When the gas-phase reaction MoCl5(NHtBu) → MoCl5 + NHtBu is calculated with a collision-limit estimate on ωB97M(2)//PBE0-D3(BJ) (remark: not checked against measurements), the upper-limit estimate of log10(k∞ / s⁻¹) at T = 200 °C is 1.9, the upper-limit estimate of log10(k∞ / s⁻¹) at T = 300 °C is 5.1 and the upper-limit estimate of log10(k∞ / s⁻¹) at T = 400 °C is 7.3.
When interstitial F in bixbyite In2O3 in Ia-3 (charge 0, spin 1/2, about C1 symmetry) is calculated with PBEsol on HSE06 geometries, the total fluorine spin population is 0.10 electrons, the total indium spin population is -0.01 electrons and the total oxygen spin population is 0.91 electrons.
When an O atom (neighbours Zn at 2.08 Å (which has 4 O), In at 2.18 Å (6 O), In at 2.19 Å (5 O), In at 2.27 Å (5 O)) in amorphous InGaZnO4 with a low mass density of 4.75 g cm⁻³ (no defects, quench #3, broadening = 1 eV, energy calibrated to expt. ZnO peak) is calculated with r2SCAN with a full core hole (remark: not checked against measurements; a learned potential made the glass), the X-ray absorption cross-section σ at O K-edge peak 1 of 3 is 1.22 Mb, the σ_peak (O K-edge, 2nd of 3 peaks) is 0.67 Mb and the σ_peak (O K-edge XAS, peak 3 of 3) is 0.69 Mb.
We ran HISS on an O vacancy with added 2 H near the interface of amorphous HfO2 on amorphous In3GaZn2O8 (0.5 Å into the amorphous In3GaZn2O8 from interface 1) (remark: one site in one model; a lower structure may be missing; the passivant doesn't stay bonded at the defect; a nearby site is lower; a lower state of another sort isn't counted; includes a wider rearrangement of the stack; not checked against measurements) and found that its energy of reaction for passivation, atoms referenced to H2 molecules, Fermi energy at midgap of a-In3GaZn2O8 (negative = exothermic) is -2.13 eV.
When the reaction B2* → 2 B* on Si-terminated NiSi2(111) is calculated with rev-vdW-DF2 (remark: this method missed its lab check), the Ea from the adsorbed reactant is 1.61 eV.
We ran r2SCAN+rVV10 on the reaction HfCp(OMe)3 → C8H13HfO3* + H* (by C-H scission; HfCp(OMe)3 = (cyclopentadienyl)trimethoxohafnium) at a full inhibitor layer of bis(dimethylamino)dimethylsilane (bound by SiMe2(NMe2)2 → SiC4H12N* + C2H6N*; 1.3 per nm²) on clean W(110) surface (surface cell area 1.48 nm²) (remark: not checked against measurements) and found that its ETS − E(separated reactants) is 0.76 eV, its ETS − EIS, with the adsorbed state as initial state (IS) is 1.42 eV, its ΔETS, inhibited minus uninhibited surface, each at its best site is 4.06 eV and its reaction energy from the separated reactants to the adsorbed products is -0.14 eV.
When an isolated Br⁰–Hg⁰ atom pair (lowest electronic state found, positive when Hg carries the partial positive charge) is calculated with scalar-relativistic r2SCAN, the dipole moment μ at an interatomic distance of 2.4 Å is 2.05 D.
We ran rev-vdW-DF2 on CCHCHCC_ad on the NiAl(110) facet terminated by both Al and Ni and already bearing O adatoms at an areal density of 8.5 nm⁻² (supercell area of 0.94 nm²) (remark: this method missed its lab check on clean surfaces; the layer rearranges into a higher form than its reference, and a lower one may exist) and found that its formation energy referenced to gas-phase CH4 and H2 is 8.29 eV and its change in E_ads with respect to the pristine surface (positive = less strongly bound) is 0.91 eV.
When the gas-phase reaction Y(dmamp)3 → Y(dmamp)2 + dmamp (dmamp: 1-dimethylamino-2-methyl-2-propoxo) is calculated with a collision-limit estimate on r2SCAN-D4//PBE0-D3(BJ) (remark: not checked against measurements; the functionals disagree widely), the upper-limit estimate of log10(k∞ / s⁻¹) at T = 200 °C is -31.7, the upper-limit estimate of log10(k∞ / s⁻¹) at T = 300 °C is -22.3 and the upper-limit estimate of log10(k∞ / s⁻¹) at T = 400 °C is -15.8.
We ran rev-vdW-DF2//r2SCAN+rVV10 on SiH3(NiPr2) on a hydroxylated hexagonal La2O3(0001) slab with 10.0 surface OH per nm² (adsorbed as the whole molecule, 0.83 per square nanometre) (remark: not checked against measurements; one of several forms of this termination; the surface is metastable, as it has a lower form) and found that its Ead (negative values indicate attraction to the surface) is -0.75 eV.
We ran RPBE//rev-vdW-DF2 on the reaction Ru(EtCp)2(g) + 4 chd(g) → Ru(s) + 19/3 C6H6(g) + 6 H2(g) (chd: 1,3-cyclohexadiene) (remark: this method missed its lab check, putting depositions too far uphill) and found that its ΔE_rxn (electronic) is -0.71 eV, its Gibbs reaction energy at 200 °C, all gases at 1 bar each is -6.19 eV, its Gibbs reaction energy at 300 °C, all gases at 1 bar each is -7.07 eV and its Gibbs reaction energy at 400 °C, all gases at 1 bar each is -7.97 eV.
We ran transition-state theory on rev-vdW-DF2//r2SCAN+rVV10 on the reaction butanal → butanal* (bound by its C and its O) on Cu2O(100) with 5.6 bridging OH/nm² (model of native copper oxide) (at a gas pressure of 10 Pa, in a 1.43 nm² simulation cell) (remark: this method missed its lab check on sticking probabilities; the product can fall back, so it assumes a further step that takes 1 s) and found that its log10 of net reaction events per site per second at 150 °C, disregarding competing reactions is -7.3, its log10 of net reaction events per site per second at 250 °C, disregarding competing reactions is -8.7, its log10 of net reaction events per site per second at 350 °C, disregarding competing reactions is -9.6 and its log10 of net reaction events per site per second at 450 °C, disregarding competing reactions is -10.3.